Calculated properties

WMo3Se7Te in Pm, neutral Mo vacancy (next to 4 Se and 2 Te), 24-atom cell, from the pure elements; DFT (LDA) (remark: doubtful: it includes the strain energy of another functional's geometry); formation energy E_f: 4.4 eV
Mg2Pd5Au5 in C2/m, neutral gold vacancy (V_Au) (next to 3 Au, 2 Mg and 7 Pd), 36-atom cell, chemical potentials of the pure elements; DFT-PBEsol; formation energy E_f: 1.6 eV
YAgCuIn in F-43m, neutral copper-on-yttrium antisite defect (Cu_Y), 32-atom cell, chemical potentials of the pure elements; hybrid DFT (HSE06) (remark: doubtful: it includes the strain energy of another functional's geometry); formation energy E_f: 2.3 eV
SrBiBS4 in P-1, neutral strontium vacancy (V_Sr), 28-atom cell, chemical potentials of the pure elements; MS0 (remark: doubtful: it includes the strain energy of another functional's geometry); formation energy E_f: 6.2 eV
CsAg3Br6 in P1, neutral silver vacancy (V_Ag) (6-fold site), 30-atom cell, chemical potentials of the pure elements; r²SCAN+D3(BJ)-ATM; formation energy E_f: 1.6 eV
TaVSi in P-62m, neutral vanadium-on-tantalum antisite defect, 27-atom cell, chemical potentials of the pure elements; optB88-vdW (remark: doubtful: it includes the strain energy of another functional's geometry); formation energy E_f: 0.5 eV
LaPd8Ni4 in I4/mmm, neutral nickel vacancy (V_Ni), 26-atom cell, chemical potentials of the pure elements; DFT (r2SCAN); formation energy E_f: 1.0 eV
Pb7SSe2Te4 in P1, neutral S-on-Pb antisite (site 1 of 7), 28-atom cell, from the pure elements; SCAN+rVV10 (remark: doubtful: it includes the strain energy of another functional's geometry); formation energy E_f: 1.6 eV
PbSnSSe in P2/m, neutral Pb interstitial, 32-atom cell, from the pure elements; DFT-PBEsol; formation energy E_f: 2.7 eV
ordered PtSe1.6Te0.4 in P3m1, neutral platinum vacancy (V_Pt) (site 1 of 5), 45-atom cell, chemical potentials of the pure elements; DFT (r2SCAN) (remark: doubtful: it includes the strain energy of another functional's geometry); formation energy E_f: 2.8 eV
PaP2 in P4/nmm, neutral P vacancy (5-fold site), 24-atom cell, P-rich; LDA+SOC (remark: doubtful: it includes the strain energy of another functional's geometry); formation energy E_f: 3.4 eV
NaCuClI in P3m1, neutral Cl-on-I antisite, 36-atom cell, from the pure elements; hybrid DFT (HSE06) (remark: doubtful: it includes the strain energy of another functional's geometry); formation energy E_f: -0.5 eV
Rb2Zn2OS2 in C2/m, neutral oxygen self-interstitial (O_i), 28-atom cell, chemical potentials of the pure elements; DFT (r2SCAN); formation energy E_f: -0.6 eV
LaCu4Ga6 in P-6m2, neutral Ga vacancy (12-fold site), 33-atom cell, from the pure elements; DFT-PBEsol; formation energy E_f: 0.9 eV
ordered Hf0.5Zr1.5N in Cmmm, neutral nitrogen vacancy (V_N) (site 1 of 3), 24-atom cell, chemical potentials of the pure elements; DFT (r2SCAN); formation energy E_f: 4.4 eV
Y3In3TiS8 in R-3m, neutral titanium-on-indium antisite defect (Ti_In), 30-atom cell, chemical potentials of the pure elements; MACE-MPA-0 (machine-learned potential); formation energy E_f: 0.8 eV
Hf4Nb2Al3C3 in C2/c, neutral aluminum self-interstitial (Al_i), 24-atom cell, chemical potentials of the pure elements; DFT (r2SCAN) (remark: doubtful); formation energy E_f: 1.0 eV
Mg4Au3Ga in P4/mmm, neutral Au-on-Ga antisite, 32-atom cell, from the pure elements; PET-OMat-S (machine-learned potential); formation energy E_f: -0.8 eV
TiNi9Si2 in P4/mmm, neutral titanium vacancy (V_Ti), 48-atom cell, chemical potentials of the pure elements; DFT-PBEsol; formation energy E_f: 4.1 eV
Ga4Al4Te3Se5 in P3m1, neutral Te vacancy (site 1 of 3), 48-atom cell, from the pure elements; HSE06+D3(BJ) (remark: doubtful: it includes the strain energy of another functional's geometry); formation energy E_f: 2.4 eV
CdGa2O4 in P-42m, neutral oxygen vacancy (V_O), 28-atom cell, chemical potentials of the pure elements; WC (remark: doubtful: it includes the strain energy of another functional's geometry); formation energy E_f: 3.7 eV
Ba3Ti2MnO9 in P-3m1, neutral barium vacancy (V_Ba) (site 1 of 2), 45-atom cell, chemical potentials of the pure elements; DFT-PBEsol; formation energy E_f: 8.5 eV
Sr2Pd4CuGe3 in P-4m2, neutral germanium-on-palladium antisite defect (Ge_Pd) (site 3 of 3), 30-atom cell, chemical potentials of the pure elements; DFT-PBEsol (remark: doubtful: it relaxed to a cell whose proportions differ from the given one's by over 8%); formation energy E_f: 0.2 eV
Au4Ag7 in P-6m2, neutral gold-on-silver antisite defect (Au_Ag) (11-fold site), supercell size: 33 atoms, chemical potential limit: Au-rich; DFT (r2SCAN); formation energy E_f: 0.0 eV
Hf3Zr3TaN8 in R-3m, neutral hafnium vacancy (V_Hf), 30-atom cell, chemical potentials of the pure elements; vdW-DF-cx (remark: doubtful: it includes the strain energy of another functional's geometry); formation energy E_f: 4.7 eV
AuCu7 in Fm-3m, neutral copper-on-gold antisite defect (Cu_Au), supercell size: 32 atoms, chemical potential limit: Cu-rich; DFT-PBEsol; formation energy E_f: 0.1 eV
SrLaAs2O8 in I-4, neutral oxygen vacancy (V_O) (site 2 of 2), 24-atom cell, chemical potentials of the pure elements; hybrid DFT (HSE06) (remark: doubtful: it includes the strain energy of another functional's geometry); formation energy E_f: -3.3 eV
HfSiS in P4/nmm, neutral hafnium vacancy (V_Hf), 24-atom cell, chemical potentials of the pure elements; PET-OMAD-S (machine-learned potential); formation energy E_f: 4.1 eV
RbLi2SbSe4 in I-42m, neutral krypton interstitial (Kr_i), 64-atom cell, chemical potentials of the pure elements; DFT (r2SCAN); formation energy E_f: 1.4 eV
In5AlAs3Sb3 in Pm, neutral arsenic vacancy (V_As) (site 1 of 3), 24-atom cell, chemical potentials of the pure elements; DFT (r2SCAN); formation energy E_f: 2.4 eV
Ru4Ir5 in I4/mmm, neutral Ir vacancy (next to 6 Ir and 6 Ru), 27-atom cell, Ru-rich; DFT (r2SCAN) (remark: doubtful); formation energy E_f: 2.6 eV
Ca2N in R-3m, neutral oxygen interstitial (O_i), supercell size: 36 atoms, chemical potential limit: N-rich; DFT-PBEsol; formation energy E_f: -4.6 eV